DFT results

Task: estimate the RPBE//r2SCAN+rVV10 result for the removal of one surface atom as IrO3(g) on clean Ir(100) surface after uptake of 10.2 O atoms/nm² (1.18 nm² cell) (remark: not checked against measurements; a rebuilt layer, which a real surface needn't reach; an upper bound).
Answer: energy of removal at the most favourable site found, using surface ligands where any are needed 2.20 eV

Q: What does PBEsol on HSE06 geometries give for the (Si_Ga–N_As) defect complex in ZB gallium arsenide (charge 0, spin 1/2, about Cs symmetry, nucleus: Ga with 1 N at 2.14 Å and 3 As at 2.49 to 2.52 Å, 3.3 Å from the atom with the most spin) (remark: this charge is never the stable one; probably depends on the cell's size; rough, as it's sensitive to the k-mesh; the isotropic part lacks core polarization)?
A: The A_iso(⁶⁹Ga) is 57.8 MHz and the ⁶⁹Ga anisotropic hyperfine parameter b (A∥ = a + 2b) is 3.99 MHz.

Q: What does LAK on r2SCAN geometries give for a Ga atom (bonded to 4 O; 3.60 Å from the defect) at an O vacancy holding one H (charge +1; as H on metal; the missing O was bonded to 2 In, 1 Ga and 1 Zn; nearest metals Ga at 1.6 Å, Zn at 2.1 Å, In at 2.4 Å, In at 2.5 Å and Ga at 3.2 Å) in amorphous mixed oxide of indium, gallium and zinc in the atomic proportions 4:1:1 (remark: such values missed their lab check; a learned potential made the glass; the sign means little, as η is near 1)?
A: The ⁷¹Ga quadrupole coupling C_Q (eQV_zz/h) is -8.9 MHz.

Q: What does DFT (r2SCAN) give for Zn on Ga's site next to interstitial H in β-Ga2O3 (C2/m) (on the Ga site with 4 O neighbours at a mean 1.84 Å, net spin 1 μB at charge +1 and 0 μB at charge 0) (remark: from an extrapolated curve; such values missed their lab check)?
A: The ΔE_rel at q = +1, initial geometry q = 0 is 0.71 eV and the HR factor, q = +1, starting at the q = 0 geometry is 19.

Task: estimate the PBEsol on rescaled r2SCAN geometries result for an additional Cl atom in a-Ru37Ta37N26 (mean over cells, without zero-point energy) (remark: not checked against measurements; a most stable site has a host atom moved to another place, and a lower one may have been missed; an unconverged hop may be higher; a site's energy may be too low, if the glass itself settled; leaves out a cell with no converged saddle; for H in metallic glasses such barriers are mostly above the measured ones; a learned potential made the glass).
Answer: activation energy for diffusion Qd 3.25 eV

Task: estimate the HSE06 on r2SCAN geometries result for a Ga atom (bonded to 4 O; to 5 O without the defect; 2.40 Å from the defect) at an O vacancy (charge 0; the missing O was bonded to 1 In and 2 Ga; nearest metals Ga at 1.5 Å, In at 1.9 Å, Ga at 2.4 Å, In at 3.2 Å and Ga at 3.6 Å) in amorphous InGaO_x (In/Ga = 1/2) (remark: such values missed their lab check; a learned potential made the glass).
Answer: ⁷¹Ga quadrupole coupling C_Q (eQV_zz/h) 20.7 MHz

Q: What does ωB97M-V/SMD//B3LYP-D4 give for the first intermediate of the wet-etch step in which aqueous HF2⁻ breaks the Si-Si bond of SiH2(SiH3)-SiH3 (cluster model of silicon) (no further explicit waters, etchant at 1 mol/L, associative path; at this point: adduct)?
A: The Wiberg bond index of the Si–Si bond to the leaving group is 0.96, the charge of the central Si in Knizia's intrinsic atomic orbital scheme is 0.56 e, the leaving Si atom charge (IAO) is 0.35 e and the Si–F Wiberg index for the newly created bond is 0.38.

Q: What does RPBE//rev-vdW-DF2 give for HfH(cyclo[CCHCHCHCH])Cp(NH) adsorbed on Hf/N-terminated HfN(100) (remark: the same calculation in rev-vdW-DF2 missed its lab check)?
A: The formation energy referenced to solid Hf and gas-phase CH4, NH3 and H2 is 9.22 eV.